Computed values

SnSe in P63mc / HSE06+D3 / mass density: 6.02 g/cm^3 / energy above the lowest-energy combination of other phases: 102 meV atom⁻¹ [lab value: SnSe (orthorhombic distorted rock salt, Pnma): density = 6.18 g/cm³ (300 K)]
Li2PtSb in F-43m / PBEsol / mass density: 8.88 g/cm^3 / DOS(EF): 0.31 per eV per atom